First-principles data

Formula & Space group & System & observed & Method & Remark & Result \\
\hline
IrPtSi$_{2}$ & P2$_{1}$/m & -2.4% isotropic strain within the (001) plane & - & DFT-PBE & - & longest distance from Si to its first shell of neighbours 2.680 Å; strain normal to the (001) plane 2.120 % \\
Cu$_{3}$In$_{2}$GaO$_{6}$ & P-3m1 & - & - & DFT-PBEsol & - & mean electron effective mass 0.47 electron masses \\
zinc-blende BeS & F-43m & - & - & DFT-r2SCAN & - & calculated smallest direct gap 6.243 eV \\
Mn$_{5}$Co$_{4}$Pd & P4/mmm & - & - & PET-OMat-S (machine-learned potential) & - & elastic constant C44 103.3 GPa; Poisson's ratio (Hill average) 0.317; longitudinal speed of sound in a polycrystal 5.943 km/s; transverse speed of sound in a polycrystal 3.078 km/s; elastic Debye temperature 444.1 K \\
SrCd$_{2}$As$_{2}$ & P-3m1 & in the SrCd$_{2}$P$_{2}$ lattice & - & DFT-HSE06 & - & calculated smallest direct gap 1.281 eV \\
CsRbSnI$_{6}$ & P4$_{2}$/mmc & - & - & DFT-PBEsol & - & formation energy -1.1 eV per atom \\
VTaNbC3 & P3m1 & - & - & SevenNet-l3i5 (machine-learned potential) & - & lowest optical phonon at the zone centre (negative if imaginary) 93.87 cm⁻¹ \\
orthorhombic tridymite (silicon dioxide) & C222$_{1}$ & +1.2% axial strain in the [100] direction & unstrained SiO2 (phase not stated): band gap 9.0 eV (300 K) & DFT-PBE & - & calculated band gap 5.5 eV \\
Pb$_{2}$HfTiO$_{6}$ & Fm-3m & +1% isotropic strain within the (001) plane & - & DFT-r2SCAN & - & volume 13 Å³ per atom \\
Ni$_{3}$Cu & Cmmm & - & - & BLYP & doubtful: it includes the strain energy of another functional's geometry & energy relative to the R-3m structure 39.94 meV/atom \\
Cu$_{3}$Zn$_{5}$O$_{8}$ & Amm2 & - & - & MACE-MPA-0 (machine-learned potential) & without LO-TO splitting & highest zone-center phonon frequency 496 cm⁻¹ \\
MnTe & P63/mmc & - & - & PBEsol+SOC & - & net magnetic moment 0.0 μB per atom \\